First-principles data

Rb2AgNbS4, (010) film, about 14 Å thick, with O for the outermost S by DFT (PBEsol) -> ionization energy 4.4 eV
delafossite AgAlO2 in R-3m, Se substituting for O, 1 in 26 by HSE06 hybrid DFT (remark: doubtful: it includes the strain energy of another functional's geometry) -> substitution energy 4.9 eV
Co2Pt6Cu5Ni3 in C2 by MACE-MPA-0 (machine-learned potential) -> bulk modulus 186 GPa
FeRh4Si2 in R-3m, (10-11) surface, 6.9 Å film by rMS-RPBEl (remark: doubtful: it includes the strain energy of another functional's geometry) -> surface energy 2.1 J/m2
NiScC2 in P4/nmm, No. 129, (100) slab, t_film = 6.7 Å by HSE06 hybrid DFT -> density of states within about 0.2 eV of the Fermi level 0.307 states/eV per atom
CuNi2Ru in R3m, No. 160, (11-20) slab, t_film = 6.4 Å by PET-OMat-S (machine-learned potential) -> surface energy 2.2 J/m2
Cu4Zn3 in R-3 by HSE06 hybrid DFT -> density of states within about 0.4 eV of the Fermi level 0.228 states/eV per atom
CdInPS in R3m, (11-20) surface, 8.3 Å film by DFT (PBEsol) -> surface energy 0.5 J/m2
CoMgO3 in R-3, No. 148, (10-11) slab, t_film = 8.1 Å by r2SCAN meta-GGA -> ionization energy 5.0 eV
V5Se4 in I4/m, Cu substituting for V (7-fold site), 1 in 15 by DFT (PBEsol) -> substitution energy 1.3 eV
NbHf5N6 in P-6m2, No. 187, substitutional oxygen on the nitrogen site (site 3 of 3), on 1 of 24 sublattice sites by r2SCAN meta-GGA -> substitution energy -1.1 eV
molybdenum phosphide in P3m1, No. 156, substitutional sodium on the molybdenum site, on 1 of 18 sublattice sites by DFT-LDA -> density of states within about 0.4 eV of the Fermi level 0.399 states/eV per atom
Ga4N3P in Pm by r2SCAN meta-GGA -> density 5.456 g/cm³, mean distance to the nearest neighbour 2.004 Å, lattice constant a 5.488 Å, lattice constant b 3.345 Å, lattice constant c 5.835 Å, β of the conventional cell 90.34 °
Ag4In in R-3m, (0001) surface, 11.7 Å film by HSE12s (remark: doubtful) -> density of states within about 0.2 eV of the Fermi level 0.271 states/eV per atom
TaRu2 in I41/amd, (001) surface, 6.0 Å film by r2SCAN meta-GGA -> work function 4.9 eV
Sc4As3Te in P63/mmc, No. 194, substitutional phosphorus on the arsenic site (site 1 of 2), on 1 of 18 sublattice sites by HSEsol -> density of states within about 0.4 eV of the Fermi level 0.227 states/eV per atom
Zn2TeS in P-4m2, No. 115 by DFT (PBEsol) -> volume 23 Å³/atom
Sc5Al3N8 in P-4, neutral Sc vacancy (site 2 of 4), 32-atom cell by r2SCAN meta-GGA (remark: doubtful: the cell, or its vacuum, may be too small for this result) -> mean outward shift of the defect site's first shell of neighbours 0.552 Å, largest shift of a host atom 0.560 Å
GaMnB in Cmmm, No. 65, (100) slab, t_film = 8.4 Å by r2SCAN meta-GGA (remark: doubtful: the reference from which the result counts may be unsound) -> surface energy 1.8 J/m2
Nb3AgO8 in Cm, No. 8, substitutional phosphorus on the oxygen site (site 7 of 8), on 1 of 24 sublattice sites by DD-r2SCANH -> computed gap between filled and empty levels 1.780 eV, net spin moment of the cell 1 μB, largest spin moment on one atom 0.281 μB
Co3AgCu3 in Cm by DFT (PBEsol) -> lattice constant a 4.437 Å, lattice constant b 2.562 Å, lattice constant c 14.67 Å, density 9.516 g/cm³, mean distance to the nearest neighbour 2.486 Å, mean distance from Ag to its 12 nearest neighbours 2.652 Å
Cu7Au6 in R-3m, No. 166, substitutional silver on the gold site (16-fold site), on 1 of 24 sublattice sites by r2SCAN meta-GGA -> density of states within about 0.4 eV of the Fermi level 0.294 states/eV per atom
In2Te, thin film exposing the (100) face, thickness ~9 Å, Ag replacing the outermost In atoms by HSEsol -> work function 4.9 eV
AlPd4La in Cmmm, No. 65, neutral native lanthanum interstitial, 36-site supercell by r2SCAN meta-GGA -> largest shift of a host atom 1.569 Å